DFT results

| Compound | Space group | Method | Result |
|---|---|---|---|
| tetragonal IrTi2V | P4_2/mmc | r²SCAN | unscreened free-electron (Drude) plasma energy 3.78 eV; unscreened plasma energy (minimum over polarisation directions) 3.20 eV; lowest plasmon excitation energy 10.78 eV; localized surface plasmon resonance quality factor −ε1/ε2 at 633 nm 0.22; solar absorptivity of the opaque material 36 %; visible light transmittance of a 10 nm film 16 % |
| monoclinic Ag2CuZn4 | C2/m | r²SCAN | unscreened free-electron (Drude) plasma energy 7.34 eV; unscreened plasma energy (minimum over polarisation directions) 6.49 eV; lowest plasmon excitation energy 10.58 eV; localized surface plasmon resonance quality factor −ε1/ε2 at 633 nm 1.4; solar absorptivity of the opaque material 20 %; visible light transmittance of a 10 nm film 21 % |
| tetragonal CaCr2O8Sc | I-4m2 | r²SCAN+U | unscreened free-electron (Drude) plasma energy 0.52 eV; lowest plasmon excitation energy 9.04 eV; interband absorption edge 0.52 eV; solar absorptivity of the opaque material 82 %; visible light transmittance of a 10 nm film 86 %; width of the hyperbolic frequency range 0.00 eV |
| cubic InNi4Sr | F-43m | r²SCAN | unscreened free-electron (Drude) plasma energy 3.10 eV; lowest plasmon excitation energy 9.46 eV; localized surface plasmon resonance quality factor −ε1/ε2 at 633 nm 0.82; solar absorptivity of the opaque material 37 %; visible light transmittance of a 10 nm film 37 %; average interband ε₂ between 800 and 2500 nm 52 |